Simulation summary

crystal, space group, system, functional, remark, result
MoNi3Ge2Si2, Amm2, -, DFT (LDA), -, DOS within ~0.2 eV of EF 0.580 states/eV per atom
D022 Ni₃V, -, -, WC, -, DOS within ~0.2 eV of EF 0.663 states/eV per atom; mean Fermi velocity ⟨vF⟩ 2.728 10⁵ m/s
Mo₆Ta₂Ti, "P3̄1m, No. 162", -, DFT-PBEsol, -, DOS within ~0.2 eV of EF 0.702 states/eV per atom
PdHf, "P4/nmm, No. 129", (110) in-plane biaxial strain of +1.5%, DFT (LDA), -, DOS within ~0.2 eV of EF 0.902 states/eV per atom
Ti2MoNi, P4/mmm, -, DFT (LDA), -, DOS within ~0.2 eV of EF 0.890 states/eV per atom; mean Fermi velocity ⟨vF⟩ 2.920 10⁵ m/s
A15 RhCr₃, -, (001) in-plane biaxial strain of +1%, HISS, -, DOS within ~0.2 eV of EF 0.738 states/eV per atom; E_strain 4.296 meV/atom; average in-plane stress (tensile positive) 5.592 GPa
NbHf₃C₂Si₂, "P3m1, No. 156", uniaxially strained by +1.5% along [11̄00], DFT-PBEsol, -, DOS within ~0.2 eV of EF 0.443 states/eV per atom; E_strain 1.430 meV/atom; uniaxial stress (tension positive) 2.590 GPa
BiZr, "P2₁3, No. 198", -, DFT-PBEsol, -, DOS within ~0.2 eV of EF 0.484 states/eV per atom; G_Hill 52.15 GPa; E_Hill 133.6 GPa; C11 193.4 GPa; C12 55.57 GPa; C44 43.23 GPa
VNbCN, C2/m, -, DFT-PBEsol, -, DOS within ~0.2 eV of EF 0.394 states/eV per atom
Fe₂CrCSn, "P4/mmm, No. 123", -, LDA (VWN), -, DOS within ~0.2 eV of EF 1.024 states/eV per atom; degree of spin polarisation around EF -20.20 %; largest local spin magnetic moment μ_spin 1.034 Bohr magnetons
InLa₃O, "Pm3̄m, No. 221", fixed Gd₃InO cell, DFT-r2SCAN, -, DOS within ~0.2 eV of EF 0.530 states/eV per atom
Ag₅Mg₄Sr, "P4/mmm, No. 123", -, PBEsol+SOC, doubtful, DOS within ~0.2 eV of EF 0.414 states/eV per atom